| Formula | Symmetry | System | Method | Remark | Result |
|---|---|---|---|---|---|
| orthorhombic calcium bismuth vanadium oxide (Ca2BiVO6) | Cmc21, #36 | - | DFT (r2SCAN) | signs depend on the cell's orientation | SHG coefficient d33 3.98 pm/V; SHG coefficient d32 -1.52 pm/V; SHG coefficient d31 -1.47 pm/V |
| monoclinic KSbO2 | C2/c, #15 | - | DFT (r2SCAN) | - | frequency of the strongest IR mode 274 cm-1; intensity of the strongest infrared line 1161 km/mol; total infrared intensity 2146 km/mol; maximum polar-mode LO frequency ωLO 657 cm-1 |
| monoclinic platinum chromium selenide (Pt2CrSe6) | C2/m, #12 | 300 K | r2SCAN+rVV10 | - | median free path ℓ of the phonons that carry heat 46 nm; κ-weighted median phonon speed 1.9 km/s; κ-weighted median phonon relaxation time 21 ps |
| monoclinic KVOF4 | P21/c, #14 | - | DFT (r2SCAN) | - | frequency of the highest phonon mode 1100 cm-1; highest zone-centre LO frequency 1100 cm-1; mean vibrational frequency 308 cm-1; Debye temperature from the first moment of the phonon density of states 591 K; largest phonon band gap 324 cm-1; zero-point vibrational energy 57.3 meV atom⁻¹ |